DFT results

r²SCAN+rVV10 run on PaS2I (space group Pmmn), at 600 K finished: frequency below which heat is carried in 100 nm grains (50%) = 50 cm-1, frequency below which heat is carried in 100 nm grains (90%) = 214 cm-1
r2SCAN run on ZnSrOS (space group Cmc21, orthorhombic), for T = 300 K finished: frequency below which heat is carried in 100 nm grains (50%) = 72 cm-1, frequency below which heat is carried in 100 nm grains (90%) = 153 cm-1
r2SCAN run on Y2VO8As (space group I-4m2, tetragonal), for T = 600 K finished: frequency below which heat is carried in 100 nm grains (50%) = 86 cm-1, frequency below which heat is carried in 100 nm grains (90%) = 212 cm-1
r2SCAN run on TiFeIrGa (space group F-43m), at 300 K finished: frequency below which heat is carried in 100 nm grains (50%) = 98 cm-1, frequency below which heat is carried in 100 nm grains (90%) = 221 cm-1
r²SCAN+U run on CoK2F4 (space group C2/m, monoclinic), for T = 300 K finished: frequency below which heat is carried in 100 nm grains (50%) = 77 cm-1, frequency below which heat is carried in 100 nm grains (90%) = 326 cm-1
r²SCAN+rVV10 run on C2H6MnO6P2 (space group P-1), at 300 K finished: frequency below which heat is carried in 100 nm grains (50%) = 57 cm-1, frequency below which heat is carried in 100 nm grains (90%) = 156 cm-1
r2SCAN run on dolomite-type MgSnB2O6, for T = 600 K finished: frequency below which heat is carried in 100 nm grains (50%) = 116 cm-1, frequency below which heat is carried in 100 nm grains (90%) = 313 cm-1
r²SCAN+U run on NiSnO3 (space group R3c), at 600 K finished: frequency below which heat is carried in 100 nm grains (50%) = 97 cm-1, frequency below which heat is carried in 100 nm grains (90%) = 240 cm-1
r2SCAN run on ScLuO3 (space group P63cm, hexagonal), for T = 600 K finished: frequency below which heat is carried in 100 nm grains (50%) = 75 cm-1, frequency below which heat is carried in 100 nm grains (90%) = 246 cm-1
r2SCAN run on Sc5CsS8 (space group C2/m, monoclinic), for T = 300 K finished: frequency below which heat is carried in 100 nm grains (50%) = 97 cm-1, frequency below which heat is carried in 100 nm grains (90%) = 226 cm-1
r2SCAN run on Ga4Fe3 (space group C2/m, monoclinic), for T = 300 K finished: frequency below which heat is carried in 100 nm grains (50%) = 56 cm-1, frequency below which heat is carried in 100 nm grains (90%) = 182 cm-1
r²SCAN+U run on MnMgB2O5 (space group P-1, triclinic), for T = 600 K finished: frequency below which heat is carried in 100 nm grains (50%) = 92 cm-1, frequency below which heat is carried in 100 nm grains (90%) = 348 cm-1
r²SCAN+U+rVV10 run on K2Co(CO3)2·4H2O (space group P21/c, monoclinic), for T = 300 K finished: frequency below which heat is carried in 100 nm grains (50%) = 47 cm-1, frequency below which heat is carried in 100 nm grains (90%) = 160 cm-1
r2SCAN run on Cr4MnAgSe8 (space group F-43m, cubic), for T = 600 K finished: frequency below which heat is carried in 100 nm grains (50%) = 42 cm-1, frequency below which heat is carried in 100 nm grains (90%) = 116 cm-1
r²SCAN+U run on β-NiC2O4, for T = 300 K finished: frequency below which heat is carried in 100 nm grains (50%) = 106 cm-1, frequency below which heat is carried in 100 nm grains (90%) = 225 cm-1
r2SCAN run on Ta2La2O7F2 (space group C2/m, monoclinic), for T = 300 K finished: frequency below which heat is carried in 100 nm grains (50%) = 78 cm-1, frequency below which heat is carried in 100 nm grains (90%) = 308 cm-1